Simulation summary

Calculations on BiSbTe in P3m1, #156 (ε_[1-100] = +3%, uniaxial) with DFT (PBEsol) (remark: doubtful) yield a ΔE vs. the undeformed cell of 3.472 meV per atom. Calculations on Mg₂Cd₄ZnHgTe₈ in Imm2, #44 with CHGNet 0.3.0 (machine-learned potential) yield a cell volume per atom of 35.0 Å³/atom. With PBE+U, we obtain for K3Co2NiF9 in R-3m a length of lattice vector a of 5.909 Å and a cell parameter along the c axis of 22.46 Å. With DFT-LDA, we obtain for a freestanding sheet of ordered Hf₀.₅Zr₀.₅S₂ (both in-plane lattice constants changed by -2%) an ionization energy of 6.31 eV. Calculations on AuCuSn₂ in R3, #146 (biaxially strained by +2% in the (0001) plane) with LAK yield a D(E) averaged from about 0.4 eV below to about 0.4 eV above EF of 0.339 states/eV per atom. With DFT (PBEsol), we obtain for InScO₃ in R3c, #161 a cell volume per atom of 12.2 Å³/atom. Calculations on Ba₃TaTi₂O₉ in P4/mmm, #123 with MACE-MPA-0 (machine-learned potential) yield a cell volume per atom of 13.7 Å³/atom. With PET-OMat-S (machine-learned potential), we obtain for TaTiRu3Co3 in P4mm (-3% biaxial strain in the (001) plane, other dimensions held) a ΔE vs. the undeformed cell of 38.29 meV per atom and an avg. in-plane stress (+ = tension) of -17.00 GPa.